{"formula": "hexagonal Y12Fe5C15", "sg": "P-62m", "xc": "r²SCAN", "net magnetization [μB/atom]": 0.00}
{"formula": "orthorhombic AcScO3", "sg": "Imma", "xc": "r²SCAN", "electron effective mass along the a axis [m_e]": 0.56, "effective mass of electrons along the crystallographic c axis [m_e]": 0.93, "electron effective mass me* along the b direction [m_e]": 4.2}
{"formula": "tetragonal YMo2Al4", "sg": "I4/mmm", "xc": "r²SCAN", "(ρλ)_max (worst transport axis) [×10⁻¹⁶ Ω m²]": 23.8}
{"formula": "orthorhombic Rb2KAuO2", "sg": "Pnnm", "xc": "r²SCAN+rVV10", "conduction-band density-of-states effective mass [m_e]": 1.7, "effective DOS Nc (T = 300 K) [cm^-3]": 5.5e+19, "spacing of the two lowest CBs [eV]": 0.06, "effective mass (holes) [m_e]": 15, "density of states effective mass of holes [m_e]": 23, "valence-band effective DOS at 300 K [cm^-3]": 2.8e+21}